Simulation summary

crystal & space group & case & method & remark & work function φ [eV] \\
\hline
LaSn & - & (001) film, about 13 Å thick & r2SCAN & - & 3.03 \\
HfTa$_{5}$Mo$_{6}$(001) surface & Immm, no. 71 & 20.4 Å film & r2SCAN & - & 4.72 \\
La$_{2}$IrRhB$_{2}$N$_{2}$(001) surface & P$\bar{4}$m2, no. 115 & 22.5 Å film & MGGAC & - & 1.70 \\
TaRhCoZn & I-4m2 & (100) surface, 8.0 Å film & HSE12+SOC & - & 4.52 \\
SrIrNiZn & - & (11-20) film, about 8 Å thick, with Ru for the outermost Ir & r2SCAN & doubtful & 3.65 \\
Rh$_{2}$Pt$_{5}$(100) surface & C2/m, no. 12 & 8.6 Å film & vdW-DF3-opt2 & - & 5.30 \\
V$_{2}$Mo & - & (110) film, about 11 Å thick, with Ge for the outermost V & HSE06 & - & 4.21 \\
BaPdP(11$\bar{2}$0) surface & P$\bar{6}$m2, no. 187 & 8.3 Å film & PBEsol & - & 3.15 \\
VIrGa(10$\bar{1}$0) surface & P$\bar{6}$2m, no. 189 & 18.6 Å film & HISS & doubtful: the cells may be in different spin or electronic states, so their differences needn't come from the stated change & 4.44 \\
AuAg$_{8}$(110) surface & I4/mmm, no. 139 & 18.2 Å film & r2SCAN & - & 4.24 \\
WMn2Al & Fm-3m & (110) surface, 4.1 Å film & PBEsol & - & 4.89 \\
NpNi2Ge2 & I4/mmm & (100) surface, 6.0 Å film & rVV10 & not the ground state & 4.22 \\